Relaxed structures from a DFT study of interstitial H near the interface of Si3N4 on Si(111)

They can include metastable forms and reference structures, such as a clean host or a free molecule. Learned potentials proposed many of the starting structures, and made any amorphous part.

A periodic cell (H51N166Si344, charge +1), relaxed in HSE06:
561
Lattice="11.5491 13.3358 0 -11.5491 13.3358 0 -0.9832 0.6514 26.3475" pbc="T T T"
Si 1.609 3.385 0.499
Si -4.115 6.5 0.452
Si -0.409 6.68 0.465
Si 1.611 16.727 0.496
Si -4.133 19.836 0.49
Si -0.399 20.033 0.469
Si 3.595 6.916 0.571
Si 3.611 20.259 0.565
Si -5.86 10.204 0.711
Si 1.767 10.185 0.655
Si 5.651 10.195 0.748
Si 11.231 13.649 0.731
Si -0.329 13.657 0.726
Si -6.266 16.929 0.706
Si 5.281 16.936 0.709
Si 1.784 23.525 0.654
Si -8.052 13.524 0.773
Si 3.486 13.527 0.775
Si -2.232 10.235 0.925
Si -2.232 23.569 0.944
Si -2.205 3.381 0.999
Si -2.208 16.733 0.996
Si -4.058 13.521 1.145
Si 1.634 5.681 1.194
Si 7.486 13.517 1.152
Si 1.645 19.024 1.186
Si -0.239 8.995 1.261
Si -0.227 22.339 1.281
Si -4.073 8.847 1.39
Si 7.462 8.86 1.414
Si -7.863 9.101 1.45
Si 3.658 9.091 1.467
Si -9.968 12.4 1.496
Si -6.078 12.403 1.546
Si 1.571 12.401 1.492
Si -6.124 19.09 1.537
Si 5.446 19.1 1.526
Si -2.222 5.661 1.593
Si 5.461 12.407 1.556
Si -8.062 15.72 1.572
Si 3.487 15.724 1.573
Si -4.283 15.814 1.61
Si 7.262 15.811 1.611
Si -2.215 19.009 1.596
Si -0.223 2.411 1.721
Si -0.226 15.755 1.715
Si -2.114 12.422 1.797
Si 9.436 12.427 1.801
Si 1.666 5.69 3.674
Si -0.227 9.015 3.716
Si 1.669 19.029 3.669
Si -0.222 22.353 3.729
Si -4.1 8.981 3.792
Si 7.446 8.982 3.814
Si 3.628 9.054 3.826
Si 3.637 22.393 3.812
Si -2.197 5.714 3.931
Si -9.915 12.399 3.867
Si -6.061 12.411 3.887
Si 1.627 12.399 3.864
Si 5.482 12.413 3.896
Si -7.991 15.726 3.917
Si 3.556 15.728 3.917
Si -4.161 15.757 3.947
Si 7.387 15.758 3.948
Si -6.04 19.084 3.899
Si -2.196 19.052 3.936
Si 5.512 19.087 3.889
Si -0.243 2.383 4.029
Si -0.246 15.722 4.024
Si -2.122 12.392 4.078
Si 9.428 12.392 4.082
Si 1.687 7.904 4.542
Si 1.698 21.242 4.538
Si 3.564 4.621 4.638
Si -2.15 7.951 4.622
Si -4.124 11.248 4.598
Si -7.973 11.274 4.612
Si 3.568 11.275 4.615
Si 7.423 11.254 4.604
Si 3.569 17.959 4.634
Si -2.146 21.287 4.627
Si -0.233 4.63 4.657
Si -6.024 7.958 4.677
Si 5.519 7.956 4.684
Si -0.216 11.21 4.685
Si -9.876 14.595 4.747
Si -6.062 14.625 4.71
Si -2.216 14.641 4.749
Si 1.67 14.596 4.745
Si 5.486 14.628 4.713
Si -4.13 17.963 4.716
Si -0.229 17.968 4.655
Si 7.419 17.964 4.715
Si -0.212 24.55 4.689
Si 9.332 14.642 4.75
Si 1.688 7.91 6.935
Si 1.693 21.246 6.932
Si -0.258 4.609 7.022
Si -2.172 7.942 6.986
Si -6.035 7.957 7.03
Si 5.512 7.957 7.036
Si -7.959 11.276 6.956
Si -4.138 11.278 6.973
Si -0.237 11.271 7.024
Si 3.586 11.277 6.959
Si 7.41 11.279 6.978
Si -7.963 17.938 7.025
Si -0.257 17.946 7.021
Si 3.585 17.939 7.021
Si -2.171 21.278 6.99
Si -0.235 24.607 7.028
Si -4.109 4.618 7.058
Si -9.872 14.609 7.092
Si -6.038 14.625 7.06
Si -2.213 14.62 7.096
Si 1.674 14.61 7.09
Si 5.509 14.626 7.062
Si 9.336 14.62 7.098
Si -4.108 17.954 7.059
Si 1.687 10.144 7.72
Si -2.198 10.176 7.712
Si -2.197 23.513 7.712
Si 1.691 23.48 7.718
Si -4.113 6.843 7.792
Si -0.237 6.827 7.762
Si 3.601 6.811 7.804
Si -6.05 10.188 7.799
Si 5.496 10.189 7.801
Si -11.811 13.515 7.842
Si -7.939 13.472 7.799
Si -0.263 13.513 7.842
Si 3.607 13.473 7.801
Si 3.604 20.147 7.802
Si -4.113 20.179 7.794
Si -0.233 20.163 7.761
Si -2.191 3.5 7.866
Si 1.654 3.512 7.852
Si -4.142 13.489 7.865
Si 7.405 13.491 7.867
Si -6.019 16.849 7.862
Si -2.189 16.835 7.866
Si 1.655 16.848 7.851
Si 5.529 16.85 7.862
Si -2.202 10.179 10.035
Si 1.685 10.178 10.043
Si -2.201 23.514 10.034
Si 1.687 23.514 10.041
Si -4.136 6.829 10.141
Si -0.236 6.816 10.109
Si -7.92 13.464 10.131
Si 3.626 13.464 10.134
Si -4.135 20.164 10.142
Si -0.234 20.151 10.108
Si -2.205 3.476 10.243
Si 1.644 3.519 10.228
Si 3.622 6.785 10.172
Si -6.055 10.188 10.162
Si 5.492 10.188 10.164
Si -11.805 13.551 10.212
Si -0.258 13.55 10.213
Si -5.983 16.846 10.248
Si -2.205 16.811 10.243
Si 5.565 16.847 10.248
Si 1.644 16.853 10.229
Si 3.623 20.12 10.171
Si -4.151 13.482 10.259
Si 7.398 13.483 10.26
Si -0.256 9.076 10.715
Si -0.254 22.412 10.711
Si 3.556 9.024 10.836
Si -4.104 9.065 10.837
Si -7.939 15.695 10.833
Si 3.61 15.696 10.836
Si -4.105 22.401 10.837
Si 3.559 22.36 10.835
Si -2.195 5.737 10.87
Si -9.856 12.394 10.874
Si -2.177 12.367 10.883
Si 1.691 12.394 10.877
Si 9.372 12.366 10.878
Si -2.194 19.073 10.869
Si 1.681 5.755 11.012
Si 1.683 19.089 11.012
Si -0.278 2.442 11.118
Si -6.077 12.362 11.111
Si 5.471 12.363 11.111
Si -0.278 15.776 11.121
Si -6.001 19.06 11.105
Si 5.548 19.06 11.108
Si -4.104 15.682 11.162
Si 7.444 15.684 11.161
Si -0.287 9.081 13.003
Si -0.286 22.414 12.998
Si 3.468 9.047 13.149
Si -7.943 15.692 13.13
Si 3.605 15.692 13.135
Si 3.472 22.382 13.148
Si -2.199 5.803 13.19
Si -4.157 9.082 13.155
Si -2.174 12.343 13.205
Si 9.378 12.343 13.199
Si -9.879 12.453 13.21
Si 1.665 12.453 13.213
Si -2.197 19.135 13.188
Si -4.157 22.417 13.155
Si 1.772 5.806 13.401
Si 1.773 19.138 13.401
Si -6.152 12.322 13.547
Si 5.396 12.321 13.548
Si -5.955 19.072 13.55
Si -0.296 2.572 13.553
Si -4.081 15.639 13.639
Si 7.468 15.641 13.637
Si -0.299 15.902 13.559
Si 5.594 19.072 13.554
Si -2.191 8.044 13.876
Si -0.204 11.254 13.888
Si -2.189 21.377 13.871
Si -0.199 24.589 13.878
Si -6.118 8.093 13.998
Si 5.429 8.092 13.995
Si -4.104 11.249 14.014
Si 7.447 11.25 14.01
Si -9.878 14.705 14.027
Si 1.671 14.704 14.032
Si 1.521 8.065 14.072
Si -7.903 17.819 14.088
Si 3.647 17.818 14.095
Si 1.525 21.399 14.066
Si -0.256 5.036 14.201
Si -8.16 11.122 14.169
Si 3.386 11.123 14.169
Si -0.255 18.366 14.2
Si -3.916 4.652 14.336
Si -2.017 14.397 14.297
Si 9.533 14.403 14.28
Si -6.227 14.552 14.338
Si 5.323 14.551 14.339
Si -3.916 17.986 14.333
H -3.923 11.054 15.484
H 7.627 11.057 15.481
N -1.879 8.219 15.595
N -6.162 8.705 15.618
N 5.379 8.7 15.618
N 0.144 11.223 15.626
N -1.874 21.551 15.591
N 0.152 24.559 15.616
N -9.583 14.79 15.734
N 1.967 14.786 15.739
N -8.005 17.217 15.692
N 3.544 17.213 15.699
N -0.55 5.875 15.813
N 1.03 8.434 15.793
N -8.546 10.453 15.811
N 2.998 10.455 15.812
N 9.845 13.585 15.841
H -4.436 15.467 15.801
H 7.103 15.472 15.797
N -0.549 19.205 15.813
N 1.034 21.767 15.787
N -1.708 13.579 15.858
N -3.456 4.796 16.031
H -2.187 9.112 15.965
N -3.458 18.132 16.027
H -2.169 22.452 15.953
N -6.759 14.571 16.068
N 4.791 14.569 16.072
H -5.399 8.376 16.202
H 6.138 8.364 16.204
Si -0.43 7.617 16.307
Si 1.324 10.108 16.316
Si -8.196 15.58 16.306
Si 3.353 15.576 16.311
Si -0.423 20.948 16.298
Si 1.331 23.442 16.31
H -10.007 14.122 16.379
H 1.538 14.122 16.384
Si -1.834 5.013 16.633
Si -7.244 9.572 16.626
Si 4.298 9.572 16.62
Si -1.837 18.343 16.631
Si -0.58 25.736 16.642
H -0.288 3.195 16.663
Si -0.587 12.395 16.661
H -0.296 16.523 16.668
N -4.379 15.573 16.811
N 7.175 15.571 16.808
N -1.261 3.399 16.851
N -1.268 16.729 16.856
Si -2.784 13.362 17.202
Si 8.767 13.368 17.181
N -4.504 13.008 17.278
N 7.045 13.011 17.277
Si -4.437 17.267 17.258
Si 7.118 17.266 17.262
Si -7.51 17.726 17.28
Si 4.042 17.719 17.289
Si -5.599 14.484 17.377
Si 5.953 14.487 17.377
H 3.226 7.632 17.512
H -3.364 7.892 17.54
N -5.906 17.943 17.514
N 5.646 17.932 17.523
H 3.243 20.959 17.51
H -3.366 21.237 17.529
H -8.023 12.417 17.572
H 3.521 12.416 17.583
N -1.879 25.245 17.639
H 2.011 5.434 17.668
N -6.324 10.565 17.684
N 5.221 10.565 17.679
N -1.88 11.909 17.671
N -10.898 13.051 17.72
N 0.65 13.052 17.73
H 2.014 18.762 17.676
N 3.662 8.507 17.791
N 3.669 21.837 17.791
N -8.279 16.209 17.89
N 3.276 16.197 17.897
N 2.948 5.527 18.039
N -0.705 8.157 18.044
N 0.995 10.401 18.02
Si -4.931 11.5 18.045
Si 6.615 11.503 18.031
N 2.951 18.852 18.049
N -0.701 21.493 18.035
N 0.998 23.736 18.014
N -1.988 19.155 18.146
N -1.982 5.814 18.152
H -11.24 13.882 18.194
H 0.307 13.882 18.204
Si -1.891 2.719 18.277
Si -1.901 16.05 18.284
Si -2.272 7.44 18.394
N -2.156 14.376 18.438
N 9.402 14.378 18.415
Si -2.267 20.783 18.373
N -3.695 10.356 18.537
N 7.857 10.361 18.509
N 3.224 12.148 18.515
N -8.323 12.152 18.504
N -3.364 3.604 18.642
N -3.369 16.948 18.64
Si -9.989 11.936 18.698
Si 1.554 11.934 18.707
H -1.492 5.373 18.92
H -1.493 18.72 18.915
Si 0.088 9.34 19.035
N -6.41 14.765 19.017
N 5.149 14.758 19.031
Si 0.097 22.673 19.026
Si -2.304 11.214 19.142
Si -2.297 24.552 19.105
H 0.16 3.512 19.154
Si 4.454 11.141 19.171
Si -7.093 11.151 19.177
H 0.145 16.867 19.153
Si -7.105 8.376 19.3
Si 4.437 8.371 19.295
N -0.588 2.891 19.428
N -5.415 8.098 19.38
Si -7.776 15.888 19.45
N -0.594 16.236 19.431
N -5.416 21.451 19.365
N 5.894 12.042 19.493
N -5.659 12.06 19.488
H -4.212 14.421 19.546
H 7.347 14.423 19.545
Si 3.775 15.885 19.46
Si -4.194 22.588 19.649
Si 3.083 5.571 19.747
Si -4.199 9.242 19.68
Si 3.088 18.907 19.756
Si -2.855 14.004 19.945
Si 8.713 14.007 19.921
H -9.898 15.069 19.926
H 1.637 15.103 19.928
N -3.069 7.77 19.996
N -1.198 10.156 20.008
N -3.068 21.125 19.98
N -1.206 23.495 19.986
Si -3.756 4.145 20.18
N 3.709 7.122 20.153
Si -5.961 13.579 20.17
Si 5.603 13.563 20.17
Si -3.754 17.505 20.173
N 3.71 20.46 20.151
N -4.924 5.391 20.322
N -7.423 9.809 20.264
N 4.136 9.802 20.272
N -2.953 12.328 20.317
N 8.612 12.329 20.275
N -7.478 17.495 20.274
N 4.074 17.487 20.282
N -4.934 18.748 20.291
N 1.189 9.002 20.351
N -10.035 11.968 20.434
N 1.515 11.968 20.444
Si -4.701 20.345 20.444
N 1.179 22.337 20.354
N 1.529 6.101 20.535
Si -4.711 6.998 20.479
N -9.095 15.317 20.497
N 2.45 15.308 20.502
N 1.533 19.443 20.541
Si 2.197 7.682 20.826
H -2.463 7.875 20.815
Si 2.207 21.025 20.828
H -2.458 21.222 20.795
N -2.267 4.498 20.944
N -2.267 17.862 20.938
Si -1.162 3.149 21.001
Si -1.173 16.5 20.999
N -4.343 9.926 21.215
N 7.19 9.968 21.184
N 9.195 15.134 21.153
N -2.373 15.158 21.155
N 6.764 16.518 21.224
N -4.773 16.575 21.233
Si -6.038 17.748 21.22
Si 5.516 17.725 21.235
N -7.17 12.955 21.267
N 4.388 12.979 21.277
Si 1.356 10.491 21.368
Si 1.362 23.828 21.359
Si -8.775 12.512 21.614
Si 2.774 12.519 21.613
N 6.658 13.881 21.574
N -4.972 13.991 21.567
Si -3.807 11.54 21.709
Si 7.703 11.618 21.663
Si -1.342 23.47 21.749
N 0.334 3.908 21.787
Si -1.335 10.095 21.784
N 0.32 17.264 21.79
Si 0.66 5.568 21.9
Si 0.655 18.922 21.902
Si -7.782 9.648 22.028
Si 3.738 9.632 22.022
Si -3.933 15.298 21.971
Si 7.639 15.265 21.972
N -5.015 7.346 22.149
N -5.007 20.703 22.122
Si -9.461 15.297 22.21
Si 2.087 15.294 22.214
N -8.814 10.933 22.331
N 2.749 10.939 22.33
N 2.713 8.252 22.378
N 2.722 21.599 22.376
Si -4.999 22.332 22.433
Si -2.114 5.025 22.528
N -0.841 6.201 22.52
Si -4.947 8.971 22.543
N 0.151 10.432 22.52
Si -2.115 18.385 22.524
N -0.852 19.573 22.509
N 0.132 23.81 22.5
N -2.426 11.161 22.598
Si -6.051 13.139 22.571
Si 5.495 13.129 22.585
N -2.475 24.531 22.567
N -1.936 8.693 22.756
N -9.111 13.678 22.768
N 2.437 13.675 22.775
N -1.943 22.073 22.753
N -6.351 18.33 22.869
N 5.205 18.305 22.876
N 6.502 11.838 23.02
N -5.013 11.888 23
H 2.596 5.474 23.112
N 5.062 9.515 23.069
N -6.471 9.551 23.059
N -10.932 15.26 23.194
N 0.613 15.27 23.19
H 2.568 18.805 23.151
N -3.484 5.5 23.325
N 1.678 5.877 23.283
N -8.204 16.032 23.253
N 3.347 16.026 23.256
N -3.487 18.872 23.321
N 1.656 19.231 23.296
N -1.589 3.608 23.411
Si -5.08 6.104 23.391
N -1.594 16.975 23.419
Si -5.087 19.455 23.372
Si 0.108 3.525 23.493
Si 0.103 16.872 23.493
Si -1.065 20.838 23.643
Si -1.072 7.469 23.652
N 7.826 15.227 23.671
N -3.73 15.254 23.669
Si 1.959 7.533 23.779
Si -2.647 9.916 23.786
Si 1.966 20.889 23.773
Si -2.596 23.32 23.76
N -6.574 13.911 24.012
N 4.98 13.913 24.012
Si -8.239 14.414 24.029
Si 3.307 14.416 24.035
Si -7.144 17.19 24.006
Si 4.409 17.185 24.011
N 0.418 8.202 24.137
N -4.264 9.53 24.075
Si -5.602 10.653 24.064
Si 5.843 10.666 24.063
N 0.421 21.575 24.117
N -4.265 22.859 24.082
Si 0.181 9.938 24.179
Si 0.198 23.31 24.159
Si -2.41 2.667 24.594
Si -5.182 14.867 24.56
Si 6.374 14.867 24.568
Si -2.423 16.024 24.59
H -4.337 22.044 24.704
N -1.385 10.157 24.908
Si -10.946 15.051 24.902
Si 0.596 15.06 24.901
N -5.937 16.325 24.879
N 5.613 16.317 24.89
N -1.374 23.542 24.896
Si -3.189 5.694 25.007
H 3.901 7.909 24.974
H -9.525 11.214 24.969
H 2.007 11.204 24.967
Si -3.186 19.067 25.003
H 3.885 21.335 24.962
N -1.864 6.866 25.132
N -4.796 19.883 25.13
N -1.872 20.253 25.124
N 0.641 3.489 25.166
N -4.809 6.444 25.154
N 2.947 7.639 25.177
H -6.592 12.251 25.218
N 0.642 16.833 25.163
H -5.25 16.993 25.222
H 6.291 16.993 25.236
N 2.954 20.988 25.169
N 1.123 10.822 25.271
H -1.425 11.082 25.315
H 4.975 12.251 25.269
H -8.191 18.89 25.328
H 3.394 18.909 25.321
N 1.129 24.184 25.264
H -1.407 24.446 25.347
N -1.185 1.469 25.354
N -6.481 11.25 25.376
N 5.007 11.237 25.391
N -9.375 14.33 25.384
N 2.168 14.334 25.385
N -1.194 14.827 25.352
N -7.653 18.035 25.394
N 3.886 18.028 25.395
N -3.003 4.028 25.599
H -3.87 13.334 25.607
H 7.701 13.34 25.618
N -3.021 17.402 25.594
H 8.133 11.244 25.843
H -3.406 11.27 25.835
N -4.466 14.11 25.864
N 7.072 14.09 25.868
